First-principles data

Rb2Cd2InCl7 (I4/mmm); r2SCAN+rVV10; energy spacing of the two uppermost valence bands: 0.17 eV
monoclinic Ra2CdO2Cl2 (C2/m, monoclinic); r2SCAN+rVV10; atomic volume: 25.2 A^3/atom
monoclinic LaAuOS (P2_1, monoclinic); r2SCAN shifted to the HSE06 gap; refractive index n along [010] at λ = 589 nm: 2.32; n (E ∥ a, λ = 589 nm): 2.33; refractive index along c* at a wavelength of 589 nm: 2.43
rhombohedral Tb7FeI12 (R-3, rhombohedral); r2SCAN+rVV10; 300 K effective density of valence-band states NV: 7.8e+19 cm⁻³; VB1–VB2 splitting in the spin channel of the VBM: 0.06 eV; energy distance to the opposite-spin VBM: 0.15 eV
Cu2AuZnAl (P21/m); r²SCAN; wavelength of the dip in R(λ): 400 nm; dip reflectivity R_dip: 45 %
MgIr4Al3 (P4/mmm); r²SCAN; color coordinate L*: 73; CIELAB a*: 0.00; colour coordinate b*: 3; chroma C*: 3
orthorhombic K2SrCl4 (Pbam, orthorhombic); r2SCAN+SOC; spin-splitting energy ΔE (VB): 0.00 meV; valence-band linear Rashba/Dresselhaus spin-splitting coefficient: 0.00 eV Å; conduction-band spin splitting: 0.00 meV; conduction-band spin-splitting coefficient α: 0.00 eV Å
tetragonal Sr2MgAu7 (P-4m2, tetragonal); r²SCAN; absorptive part of the interband relative permittivity at 0.5 eV: 83; absorptive part of the interband relative permittivity at 0.75 eV: 42; absorptive part of the interband relative permittivity at 1 eV: 26; absorptive part of the interband relative permittivity at 1.25 eV: 17; absorptive part of the interband relative permittivity at 1.5 eV: 15; absorptive part of the interband relative permittivity at 2 eV: 9.4